DFT results

SrSnS3 [Pnma] was studied in r2SCAN+rVV10, where its volumetric mass density equals 4.45 g/cc, its formation energy with respect to competing phases equals -23 meV/atom and its cohesive energy per atom equals 4.27 eV atom⁻¹.
trigonal BaMg2Sb2 [P-3m1, #164] was studied in DFT-r2SCAN, where its volumetric mass density equals 4.38 g/cc, its formation energy with respect to competing phases equals -112 meV/atom and its cohesive energy per atom equals 3.08 eV atom⁻¹. Experimentally, BaMg2Sb2 (P-3m1) has a density of 4.47 g/cm³ (Al2CaSi2 type, X-ray density).